Computed values

Compound & Symmetry & System & Functional & Remark & Result \\
\hline
calcium iron gallium oxide CaFeGaO$_4$ & Cmcm, no. 63 & vanadium at the Fe position, 1 in 6 & PBEsol+U & - & net spin moment of the cell 3.008 μB; largest spin moment on one atom 4.135 μB \\
Ba4SrAu2O8 & I4/mmm & neutral Sr interstitial, 30-atom cell & DFT-r2SCAN & doubtful & net spin moment of the cell 1.93 μB; largest spin moment on one atom 0.436 μB \\
CaGe2O5 & P-1 & C substituting for O (site 4 of 5), 5% C & DFT-r2SCAN & - & net spin moment of the cell 2 μB \\
ordered CdIn$_{0.5}$Al$_{1.5}$O$_4$ & Cm, no. 8 & Au$_\text{Cd}$ defect (site 2 of 2), 1 in 4 & PBEsol+SOC & - & net spin moment of the cell 0.939 μB; largest spin moment on one atom 0.314 μB; largest orbital moment on one atom, in size 0.116 μB \\
Cu₂HgSnTe₄ & I4̄2m & chromium-for-mercury substitution (Cr_Hg), 1 in 4 & r2SCAN+rVV10 & - & net spin moment of the cell 4.07 μB; largest spin moment on one atom 3.894 μB \\
α-Gd$_2$NCl$_3$ & - & V$_\text{Cl}^{×}$ defect (8-fold site), 24-atom cell & DFT-PBEsol & doubtful & net spin moment of the cell 55.83 μB; largest spin moment on one atom 6.823 μB \\
Sn$_3$PtS$_7$Te & R3m, no. 160 & Nb$_\text{Pt}$ defect, 1 in 4 & DFT-PBEsol & doubtful & net spin moment of the cell 0.500 μB; largest spin moment on one atom 0.186 μB \\
KRuTeO$_6$ & P312, no. 149 & V$_\text{O}^{×}$ defect, 27-atom cell & r2SCAN+D3(BJ) & not the ground state & net spin moment of the cell 7 μB; largest spin moment on one atom 1.670 μB \\
manganese(II) nitride & I4/mmm, no. 139 & Se$_\text{N}$ defect, 1 in 16 & DFT-HSE06 & - & net spin moment of the cell 2.326 μB \\
HgSe & P42/mnm & Ag substituting for Hg, 1 in 16 & DFT-PBEsol & doubtful & net spin moment of the cell 0.412 μB; largest spin moment on one atom 0.041 μB \\
LiSrCrF6 & P312 & neutral Sr interstitial, 27-atom cell & DFT-r2SCAN & - & net spin moment of the cell 11 μB \\
lithium chromium pyrophosphate & P2$_1$, no. 4 & N$_\text{O}$ defect (site 1 of 7), 1 in 28 & SOGGA & - & net spin moment of the cell 11 μB; largest spin moment on one atom 2.778 μB \\
cerium platinum aluminum germanide CePtAl$_4$Ge$_2$ & R-3m, no. 166 & Ce$_\text{Al}^{×}$ defect (4-fold site), 32-atom cell & DFT-PBEsol & - & net spin moment of the cell 2.89 μB; largest spin moment on one atom 0.549 μB \\
Sr2RuAgO6 & R3 & Eu substituting for Sr (6-fold site), 1 in 8 & DFT-r2SCAN & - & net spin moment of the cell 11 μB; largest spin moment on one atom 6.210 μB \\
sodium barium nickel oxide NaBa$_2$Ni$_3$O$_6$ & Fmmm, no. 69 & V$_\text{Ba}^{×}$ defect (8-fold site), 24-atom cell & DFT-r2SCAN & - & net spin moment of the cell 4 μB; largest spin moment on one atom 0.629 μB \\
hafnium tantalum tin selenide HfTaSnSe$_6$ & P3m1, no. 156 & vanadium at the Ta position, 1 in 4 & r2SCAN+D3(BJ) & - & net spin moment of the cell 2.831 μB; largest spin moment on one atom 2.137 μB \\